Computed values

Crystal  Space group  Case  Functional  Remark  Result
SiFI* decomposition to SiI* + F* on the Si termination of C49-TiSi2(021) in the a < c < b cell setting  -  -  RPBE//rev-vdW-DF2  -  activation barrier from the adsorbed reactant 0.78 eV
CH2C(O)CHNCHO adsorbed on the Cu(111) surface  -  -  rev-vdW-DF2  this method missed its lab check  formation energy (against CH4(g), H2O(g), NH3(g) and H2(g)) 6.10 eV
gas-phase DEA reaction PH(NH2) + e⁻ → P(NH2) + H⁻  -  -  r2SCAN-D4//ωB97X-D3(BJ)  not checked against measurements; a structure keeps a stray imaginary mode; a ground state's spin is unsure  thermochemical threshold energy at 0 K 2.49 eV
silicon-I  -  carbon–hydrogen defect pair (C(i)–H(i)), C1-symmetric defect with net charge -1  RPBE at r2SCAN's lattice  -  bond length C-H (at the defect, 64-site cell, one k-point) 1.111 Å
coincidence interface of W(001) with TiN(001)  -  8:9 coincidence cell, rotation angle 45°, TiN strained by -0.2% and -0.2%  r²SCAN  an idealized interface; a lower structure may exist  lowest formation energy of an interfacial W vacancy (against bulk W) 0.55 eV; lowest formation energy of an interfacial W interstitial (against bulk W) 0.88 eV
CH2CH* → C2H2* + H* step on ruthenium/silicon-terminated CsCl-type RuSi(110)  -  -  harmonic transition-state theory on optB88-vdW//rev-vdW-DF2  the same calculation in rev-vdW-DF2 missed its lab check on barriers  log10 of the forward rate constant in s⁻¹ (200 °C) 4.7; log10 of the forward rate constant in s⁻¹ (300 °C) 6.2; log10 of the forward rate constant in s⁻¹ (400 °C) 7.2; log10 of the backward rate constant in s⁻¹ (300 °C, per site at unit coverages) 9.5
C solute at the bcc W Σ7 (321)[-111] STGB  -  interstitial segregant, 5.32 atoms/nm² of boundary  PBEsol + Landauer transport  the same calculation in r2SCAN missed its lab check on pure metals' clean boundaries; the solute changed the boundary's structure; may not be converged  specific resistance added to the clean boundary's 0.44 fΩ m²; specific resistance 1.55 fΩ m²; mean electron reflection probability 58.5 %; Landauer conductance per area 0.3788 ×10¹⁵ S/m²
amorphous phase of In-Ga-Zn-O with 5:1:6 cation stoichiometry  -  Zn atom (bonded to 4 O; 3.62 Å from the defect) at interstitial H (charge +1; as a hydroxyl; nearest metals Zn at 2.5 Å, Zn at 2.6 Å, In at 2.6 Å, In at 2.6 Å and In at 2.8 Å)  LAK on r2SCAN geometries  such values missed their lab check; a learned potential made the glass  quadrupole coupling C_Q of ⁶⁷Zn 19.8 MHz
gas-phase DI channel e⁻ + ReBr3 → 2e⁻ + ReBr2⁺ + Br  -  -  CCSD(T)//ωB97X-D3(BJ)  not checked against measurements  thermochemical threshold energy at 0 K 11.37 eV
RhAl (rhodium aluminide)  Pm-3m  antisite mixing between the sublattices, long-range atomic order 0.00, ordered limit 1, random limit 0  GGA-PBEsol  the lattice partly rebuilt itself on relaxing; a cell changed shape, which a film might not allow; not fully relaxed  density 7.63 g/cm³; volume change from the perfect crystal with as many sites (uncertain by 0.5 points or more) 7.8 %
InGaZnO4 (IGZO)  P2/m  oxygen vacancy, no cation disorder, lowest-energy defect geometry at each charge  HSE06  not checked against measurements  lowest principal value of the elastic dipole (positive if it expands the crystal) (charge +2, Fermi level at the valence band top) 0.8 eV; middle principal value of the elastic dipole (positive if it expands the crystal) (charge +2, Fermi level at the valence band top) 6.6 eV; highest principal value of the elastic dipole (positive if it expands the crystal) (charge +2, Fermi level at the valence band top) 14.9 eV
amorphous phase of In-Ga-Zn-O with 4:2:3 cation stoichiometry  -  Ga atom (neighbours O at 1.84, 1.87, 1.93 and 2.15 Å; H at 1.73 Å; nearest metal Ga at 3.10 Å; 1.73 Å from the defect) at an O vacancy holding one H (charge +1; as H on metal; the missing O was bonded to 2 In and 1 Ga; nearest metals Ga at 1.7 Å, In at 2.2 Å, In at 2.3 Å, Zn at 2.7 Å and Zn at 3.5 Å)  r2SCAN ΔSCF  not checked against measurements; a learned potential made the glass; without the cell's charged background, about 0.2 eV higher per unit of positive charge  core-level Ga 2p binding-energy shift (relative to its element's mean in the defect-free film) 0.20 eV